Computed values

When N at an interstitial site (N(i)) in Ru2 Si1 (Pnma, #62) is calculated with RPBE (remark: not checked against measurements), the formation energy relative to that of N's most stable site (extreme Ru-rich limit, where a native defect costs no energy) is 0.00 eV, the formation energy relative to that of N's most stable site (extreme Si-rich limit, where a native defect costs no energy) is 0.00 eV and the formation energy relative to that of N's most stable site (chemical potentials midway between their two extremes) is 0.00 eV.
We ran RPBE//rev-vdW-DF2 on Al(hfac)(CH3) adsorbed on Rh(211) (hfac: hexafluoroacetylacetonate) (remark: the same calculation in rev-vdW-DF2 missed its lab check) and found that its formation energy (against Al(s), CH4(g), H2O(g), HF(g) and H2(g)) is 9.30 eV.
We ran ωB97M-V//ωB97X-D3(BJ) on the gas-phase dissociation CoCl2(SMe2)⁻ → CoCl(SMe2)⁻ (as loosely held pieces) + Cl (remark: not checked against measurements; a ground state's spin is unsure) and found that its dissociation energy at 0 K is 4.72 eV.
When O_ad on the (111) face of Pt (O at its most stable site, 2.1 atoms/nm²) is calculated with r2SCAN+rVV10 on rescaled rev-vdW-DF2 geometries (remark: the same calculation in rev-vdW-DF2 missed its lab check on pure metals), the adsorption energy (O taken from gaseous H2O minus H2, negative if exothermic) is 1.07 eV.
When O at an interstitial site (O(i)) in beta-Si3N4 (P6_3/m, #176) (charge -1, spin 1/2, about Cs symmetry, nucleus: Si with 4 N at 1.74 Å, 3.06 Å from the atom with the most spin) is calculated with HSE06 hybrid DFT (remark: this charge is never the stable one; the isotropic part lacks core polarization), the principal ²⁹Si hyperfine value (smallest in size) is -0.34 MHz, the principal ²⁹Si hyperfine value (middle in size) is -0.39 MHz and the principal ²⁹Si hyperfine value (largest in size) is -1.95 MHz.
We ran r2SCAN+rVV10 on one Cs atom on free-standing pristine monolayer 1T-ZrS2 (remark: not checked against measurements; may not be converged) and found that its barrier to pass through the sheet from where it lands is 7.85 eV.
When polar orthorhombic (Pca21) ZrO2 with Sc on 6.25% of the cation sites and Nb on 6.25% of the cation sites (stress-free, one quasi-random Zr28Sc2Nb2O64 cell, uniform polarization reversal with the polar and spacer layers swapping roles) is calculated with r2SCAN+rVV10 (remark: not checked against measurements; another path to the same state is lower), the switching barrier is 94.1 meV per formula unit.
When a bilayer of WSSe (S-W-Se from the bottom) on WSe2 midway between AbA BaB and AbA CbC stacking (sites lettered from the bottom, anions in capitals, strained to a common lattice) is calculated with r2SCAN+rVV10 (remark: not checked against measurements), the energy relative to AbA BaB stacking is 21.44 meV per unit cell, the interlayer spacing between the facing atomic planes is 3.318 Å and the electrostatic potential step (vacuum above minus below) is 646.4 mV.